LiAg2PCl6 (space group R3, #146), ε_biax = -1% in the (0001) plane | HSE06+D3 | volume 32.9 Å³ per atom
Ru-Ir-Co compound Ru2Ir3Co (space group Amm2, #38) | SevenNet-0 (machine-learned potential) | volume 13.9 Å³ per atom